Task: estimate the r2SCAN result for an O atom (bonded to 2 In and 1 Ga; 3.94 Å from the defect) at an O vacancy (charge +2; the missing O was bonded to 3 In and 1 Zn; nearest metals Zn at 1.9 Å, In at 1.9 Å, In at 2.6 Å, In at 2.9 Å and In at 3.0 Å) in amorphous mixed oxide of indium, gallium and zinc in the atomic proportions 3:1:2 (remark: not checked against measurements; a learned potential made the glass; without the cell's charged background, about 0.2 eV higher per unit of positive charge; with the core hole its sign may differ).
Answer: initial-state O 1s binding-energy shift (relative to its element's mean in the defect-free film) 0.10 eV and initial-state O 1s binding-energy shift (relative to the same atom without the defect) 0.08 eV

Q: What does LDA give for Ruddlesden-Popper Sr4Ti3O10 ((001) film at +0.5% biaxial strain, space group Cmce, the ideal Ruddlesden-Popper cell's axes a ≤ b) (remark: not checked against measurements; functionals disagree on whether it's polar; its symmetry isn't settled)?
A: The ionic polarization from formal charges is 0.0 μC/cm².

Task: estimate the r2SCAN molecular dynamics result for a primary knock-on oxygen atom in HfO2 (monoclinic baddeleyite structure, axes a < b < c, β = 99°, bonded to 3 Hf, 192-atom cell at 0 K, kicked along [-1 -0.35 0.36], 68° from pointing at a bonded neighbour, on a line that passes 0.8 Å from the Hf atom 3.5 Å ahead).
Answer: farthest excursion of the struck atom (after a recoil of 32.6 eV) 2.98 Å and farthest excursion of the struck atom (after a recoil of 35.7 eV) 4.21 Å

Task: estimate the r2SCAN+rVV10//rev-vdW-DF2 result for the elementary step Al(C2H5)3* → Al(C2H5)2* + C2H5* on NiAl(110) with mixed Al/Ni termination (remark: the same calculation in rev-vdW-DF2 missed its lab check).
Answer: activation barrier from the adsorbed reactant 0.19 eV and energy of the transition state relative to the gas-phase reactant -1.18 eV

Q: What does RPBE on PBEsol geometries give for S interstitial at the 60° 1/2⟨110⟩ dislocation in Ir (space group Fm-3m, #225) (Burgers vector 1/2⟨110⟩, line along ⟨110⟩, glide plane (111), one defect per 8.1 Å of line) (remark: the same calculation in r2SCAN missed its lab check in other metals)?
A: The binding energy to the dislocation (positive if they attract) is 3.40 eV.

Task: estimate the harmonic transition-state theory on optB88-vdW//rev-vdW-DF2 result for the reaction Mo(CO)(NO)* → Mo(CO)* + NO* on Mo(321) (remark: the same calculation in rev-vdW-DF2 missed its lab check on barriers).
Answer: log10 of the forward rate constant in s⁻¹ (200 °C) 5.8, log10 of the forward rate constant in s⁻¹ (300 °C) 7.1, log10 of the forward rate constant in s⁻¹ (400 °C) 8.0 and log10 of the backward rate constant in s⁻¹ (300 °C, per site at unit coverages) 10.9

Q: What does RPBE//rev-vdW-DF2 give for splitting of chemisorbed or physisorbed Al(CH3)I into AlI* + CH3* on aluminum-terminated θ-CuAl2(001) (remark: this method puts whole depositions too far uphill)?
A: The reaction energy (each species adsorbed separately) is 0.26 eV.

Task: estimate the r2SCAN+rVV10 result for SiCl2 adsorbed on α-cristobalite SiO2(101) with 4.9 single silanols per nm² (coverage 0.61 per nm², intact) (remark: at best metastable, as a reacted form is lower in r2SCAN+rVV10).
Answer: shortest bond from adsorbate Si to surface O 1.99 Å, shortest hydrogen bond (O-H···Cl, from the surface's H to the acceptor) 2.23 Å and largest change in Si-Cl bond length on adsorption 0.089 Å